Simulation summary

- Zn2SSe (space group I-42d): Stillinger-Weber (force field) (remark: without LO-TO splitting) highest optical phonon frequency at Γ 444 cm-1
- In3AlPSb3 (space group R3m), on the lattice of Ga3AlPSb3: MACE-MPA-0 (machine-learned potential) (remark: without LO-TO splitting) highest optical phonon frequency at Γ 448 cm-1
- In3AlAs3Sb (space group Pmm2), at 1 GPa: CHGNet 0.3.0 (machine-learned potential) (remark: doubtful: it relaxed to a cell whose proportions differ from the given one's by over 8%; without LO-TO splitting) highest optical phonon frequency at Γ 248 cm-1
- tetragonal perovskite SrRuO3 (space group I4/mcm, No. 140), under uniaxial strain of -2% in the [001] direction: MACE-MPA-0 (machine-learned potential) (remark: without LO-TO splitting) highest optical phonon frequency at Γ 638 cm-1
- HgZn2CdSSe3 (space group Cm, No. 8), ε_biax = -0.75% in the (001) plane: HSE (remark: without LO-TO splitting) highest optical phonon frequency at Γ 272 cm-1
- SnGe (space group P3m1, No. 156): AM05 (remark: without LO-TO splitting) highest optical phonon frequency at Γ 248 cm-1
- CdZn4Se4Te (space group R3m): r²SCAN (remark: without LO-TO splitting) highest optical phonon frequency at Γ 233 cm-1
- InGa5Bi6 (space group P3m1, No. 156), in the unit cell of InGa5Sb6: r²SCAN (remark: without LO-TO splitting) highest optical phonon frequency at Γ 210 cm-1